Simulation summary

Crystal	Space group	Case	Functional	Remark	Result
hexagonal V4GeSiN2	P-6m2, #187	neutral helium interstitial defect, 32-atom supercell, referenced to the pure elements	HSE06	doubtful: it includes the strain energy of another functional's geometry	formation enthalpy 4.49 eV
Ni9Ge2As	P4/mmm	-	PBEsol	doubtful: the average over energy may be far from the value at the Fermi level itself, and can even change the other way	DOS near EF (about ±0.4 eV) 0.646 states/eV per atom